monoclinic LaY$_3$Te$_6$ [P2$_1$/m] | r2SCAN+rVV10 | Te 5p orbital occupancy per atom: 4.6 | mean energy of the filled tellurium 5p states measured from the valence band edge: -2.37 eV
tetragonal La$_2$Ni$_4$CuAs$_3$ [P-4m2] | r²SCAN | Cu 3d orbital occupancy per atom: 9.7 | band center ε_3d − E$_F$ of occupied Cu states: -3.03 eV | As 4s orbital occupancy per atom: 1.5 | band center ε_4s − E$_F$ of occupied As states: -11.71 eV | As 4p orbital occupancy per atom: 3.8 | band center ε_4p − E$_F$ of occupied As states: -4.04 eV
triclinic C$_{20}$H$_{20}$N$_4$ [P-1] | r2SCAN+rVV10 | C 2p orbital occupancy per atom: 2.8 | mean energy of the filled carbon 2p states measured from the valence band edge: -5.20 eV | H 1s orbital occupancy per atom: 0.7 | mean energy of the filled hydrogen 1s states measured from the valence band edge: -5.67 eV | N 2p orbital occupancy per atom: 3.5 | mean energy of the filled nitrogen 2p states measured from the valence band edge: -3.70 eV
tetragonal LaCeCu$_2$O$_2$Te$_2$ [P4mm] | r²SCAN | Ce 4f orbital occupancy per atom: 1.2 | mean energy of the filled cerium 4f states measured from the valence band edge: -0.60 eV | Cu 3d orbital occupancy per atom: 9.8 | mean energy of the filled copper 3d states measured from the valence band edge: -2.93 eV | O 2p orbital occupancy per atom: 4.7 | mean energy of the filled oxygen 2p states measured from the valence band edge: -4.63 eV
tetragonal Ca$_2$FePt$_3$Ge$_4$ [P-4m2] | r²SCAN | Fe 3d orbital occupancy per atom: 6.7 | band center ε_3d − E$_F$ of occupied Fe states: -2.71 eV | Pt 5d orbital occupancy per atom: 9.0 | band center ε_5d − E$_F$ of occupied Pt states: -4.00 eV | Ge 4s orbital occupancy per atom: 1.5 | band center ε_4s − E$_F$ of occupied Ge states: -9.09 eV
hexagonal CuAl$_6$Si$_2$ [P-62m] | r²SCAN | Cu 3d orbital occupancy per atom: 9.7 | band center ε_3d − E$_F$ of occupied Cu states: -4.84 eV | Al 3p orbital occupancy per atom: 2.0 | band center ε_3p − E$_F$ of occupied Al states: -5.04 eV | Si 3p orbital occupancy per atom: 3.0 | band center ε_3p − E$_F$ of occupied Si states: -4.21 eV
monoclinic LiBaGaAs$_2$ [C2/m] | r²SCAN | Ba 5p orbital occupancy per atom: 6.0 | mean energy of the filled barium 5p states measured from the valence band edge: -13.78 eV | Ga 4s orbital occupancy per atom: 1.1 | mean energy of the filled gallium 4s states measured from the valence band edge: -6.95 eV | Ga 4p orbital occupancy per atom: 2.0 | As 4s orbital occupancy per atom: 1.6
triclinic LiPbP$_3$O$_9$ [P-1] | r²SCAN | O 2p orbital occupancy per atom: 5.0 | mean energy of the filled oxygen 2p states measured from the valence band edge: -3.18 eV
orthorhombic Ag$_3$NbTe$_2$S$_2$ [Cmm2] | r2SCAN+rVV10 | Te 5p orbital occupancy per atom: 4.4 | mean energy of the filled tellurium 5p states measured from the valence band edge: -2.54 eV | S 3p orbital occupancy per atom: 4.6 | mean energy of the filled sulfur 3p states measured from the valence band edge: -3.58 eV
Lu3Y13O24 [P1] | r²SCAN | Lu 5d orbital occupancy per atom: 1.2 | mean energy of the filled lutetium 5d states measured from the valence band edge: -2.11 eV | Lu 4f orbital occupancy per atom: 14 | mean energy of the filled lutetium 4f states measured from the valence band edge: -1.39 eV | Y 4d orbital occupancy per atom: 1.2 | mean energy of the filled yttrium 4d states measured from the valence band edge: -2.08 eV
hexagonal Zr$_6$TiAs$_2$ [P-62m] | r²SCAN | Zr 4d orbital occupancy per atom: 3.1 | band center ε_4d − E$_F$ of occupied Zr states: -1.67 eV | Ti 3d orbital occupancy per atom: 3.0 | band center ε_3d − E$_F$ of occupied Ti states: -1.32 eV | As 4s orbital occupancy per atom: 1.5 | band center ε_4s − E$_F$ of occupied As states: -11.69 eV
triclinic C$_9$H$_{12}$ClN [P-1] | r2SCAN+rVV10 | Cl 3p orbital occupancy per atom: 5.7 | mean energy of the filled chlorine 3p states measured from the valence band edge: -0.18 eV